According to r2SCAN, La6MnZnN2 in I4/mmm ((110)-plane biaxial strain: +2.4%, cell clamped out of plane) (remark: doubtful) has a strain-induced change in total energy of 9.805 meV atom⁻¹ and a direction-averaged in-plane stress σip (positive for tension) of 2.463 GPa. At the rVV10 level, NiO2 in P63mc (+1.5% biaxial strain in the (0001) plane) (remark: doubtful: it relaxed to a cell whose proportions differ from the given one's by over 8%) shows a strain-induced change in total energy of 5.434 meV atom⁻¹ and a direction-averaged in-plane stress σip (positive for tension) of 5.691 GPa. At the rigid-ion Morse (force field) level, β-Al2TiO5 in Cmcm (-1.2% uniaxial strain along [010]) (remark: doubtful: it relaxed to a cell whose proportions differ from the given one's by over 8%) shows a strain-induced change in total energy of 1.065 meV atom⁻¹ and an applied uniaxial stress (σ > 0 for tension) of -2.816 GPa. At the AM05 level, CuPN2 in I-42d (+0.8% strain applied along the [001] axis) shows a strain-induced change in total energy of 0.391 meV atom⁻¹ and an applied uniaxial stress (σ > 0 for tension) of 1.655 GPa. At the PBEsol level, InSn in P4/mmm (+1% strain applied along the [100] axis) (remark: doubtful: the k-mesh, or the interpolation on it, may be too coarse) shows a strain-induced change in total energy of 0.639 meV atom⁻¹ and an applied uniaxial stress (σ > 0 for tension) of 0.701 GPa. According to r2SCAN, MgCd2S3 in P3m1 (-1% (0001) biaxial strain) has a strain-induced change in total energy of 1.441 meV atom⁻¹ and a direction-averaged in-plane stress σip (positive for tension) of -0.953 GPa. At the PBEsol level, CaTiF6 (calcium hexafluorotitanate) in Fm-3m (+2% strain applied along the [110] axis) shows a strain-induced change in total energy of 0.759 meV atom⁻¹ and an applied uniaxial stress (σ > 0 for tension) of 0.715 GPa. At the BEEF-vdW level, orthorhombic germanium monosulfide in Pnma (+1.5% [010]/[100] shear strain) shows a strain-induced change in total energy of 0.199 meV atom⁻¹ and a shear stress component of 0.188 GPa. According to r²SCAN+D4, GaAl2As2Sb in Imm2 (+2.4% (010) biaxial strain) has a strain-induced change in total energy of 12.84 meV atom⁻¹ and a direction-averaged in-plane stress σip (positive for tension) of 3.394 GPa. According to vdW-DF, rhombohedral potassium niobate in R3m ((10-10)-plane biaxial strain: +1%, cell clamped out of plane) has a strain-induced change in total energy of 1.919 meV atom⁻¹ and a direction-averaged in-plane stress σip (positive for tension) of 2.106 GPa. According to PBEsol, InAl6N7 in R3m (uniaxially strained by +1% along [0001], zero transverse strain) has a strain-induced change in total energy of 1.430 meV atom⁻¹ and an applied uniaxial stress (σ > 0 for tension) of 4.086 GPa. According to vdW-DF2, cubic cadmium sulfide in F-43m (+1.5% strain applied along the [111] axis) has a strain-induced change in total energy of 0.985 meV atom⁻¹ and an applied uniaxial stress (σ > 0 for tension) of 0.869 GPa. At the PBEsol+D3(BJ) level, Ga2CS in I-42d (-1.2% (100) biaxial strain) shows a strain-induced change in total energy of 2.655 meV atom⁻¹ and a direction-averaged in-plane stress σip (positive for tension) of -2.262 GPa. According to r²SCAN+rVV10, SnPb2O4 in P1 (+4.5% (001) biaxial strain) has a strain-induced change in total energy of 23.68 meV atom⁻¹ and a direction-averaged in-plane stress σip (positive for tension) of 4.635 GPa. According to PBEsol, FeSi-type ruthenium monosilicide in P213 (-3% (111) biaxial strain) has a strain-induced change in total energy of 36.29 meV atom⁻¹ and a direction-averaged in-plane stress σip (positive for tension) of -15.43 GPa. According to r2SCAN, InAl2N3 in P3m1 (-2% uniaxial strain along [0001]) has a strain-induced change in total energy of 5.759 meV atom⁻¹ and an applied uniaxial stress (σ > 0 for tension) of -7.440 GPa. At the r²SCAN+rVV10 level, tetragonal scheelite bismuth vanadate (-3% (110) biaxial strain) shows a strain-induced change in total energy of 15.99 meV atom⁻¹ and a direction-averaged in-plane stress σip (positive for tension) of -6.728 GPa. At the r2SCAN level, Al4SiC4 in P63mc (+1.5% biaxial strain in the (0001) plane, other dimensions held) shows a strain-induced change in total energy of 7.587 meV atom⁻¹ and a direction-averaged in-plane stress σip (positive for tension) of 6.986 GPa. At the PBEsol level, Mg3SSe2 in Immm (+2% (001) biaxial strain) shows a strain-induced change in total energy of 6.782 meV atom⁻¹ and a direction-averaged in-plane stress σip (positive for tension) of 2.786 GPa. According to PET-MAD-S 1.6+D3(BJ) (machine-learned potential), La2SeF2Cl2 in R-3m (-1.2% strain applied along the [1-100] axis) has a strain-induced change in total energy of 0.890 meV atom⁻¹ and an applied uniaxial stress (σ > 0 for tension) of -1.123 GPa. At the r²SCAN+SOC level, CsAuF6 (cesium hexafluoroaurate) in R-3m ((0001)-plane biaxial strain: +1%, cell clamped out of plane) shows a strain-induced change in total energy of 0.455 meV atom⁻¹ and a direction-averaged in-plane stress σip (positive for tension) of 0.375 GPa. According to BLYP, Cs2SrF4 in I4/mmm (+0.5% (001) biaxial strain) has a strain-induced change in total energy of 0.211 meV atom⁻¹ and a direction-averaged in-plane stress σip (positive for tension) of 0.276 GPa. According to r²SCAN+D3(BJ)+SOC, Ba3Ti2O7 in Fmm2 (-2.25% uniaxial strain along [010], other dimensions held) has a strain-induced change in total energy of 5.380 meV atom⁻¹ and an applied uniaxial stress (σ > 0 for tension) of -5.652 GPa. At the SevenNet-l3i5 (machine-learned potential) level, Ca2N2S in C2/c (-0.8% uniaxial strain along [010]) shows a strain-induced change in total energy of 0.128 meV atom⁻¹ and an applied uniaxial stress (σ > 0 for tension) of -0.290 GPa.